First-principles data

r²SCAN+rVV10 predicts that a Hf atom (bonded to 4 N, and to O of the surface) of intact adsorbed Hf(NEtMe)4 on a-Al2O3 with OH coverage of 7.2 nm⁻² (coverage 0.45 per nm²) (remark: one small patch, and a learned potential made the glass; the surface is metastable, as it has a lower form; at best metastable, as a reacted form is lower) has a smallest bonded Hf–N distance of 2.02 Å, a maximum Hf–N bond length of 2.28 Å, a Hf–O bond length to the surface of 2.57 Å and a z − z(top heavy atom of the adsorbate-free surface) of 1.2 Å. r²SCAN+rVV10 predicts that a Hf atom (bonded to 3 N and 5 C) of intact adsorbed HfCp(NMe2)3 on bare (110) face of GaAs (coverage 0.74 per nm²) has a smallest bonded Hf–N distance of 2.02 Å, a maximum Hf–N bond length of 2.30 Å, a smallest bonded Hf–C distance of 2.49 Å, a maximum Hf–C bond length of 2.55 Å and a z − z(top heavy atom of the adsorbate-free surface) of 3.1 Å.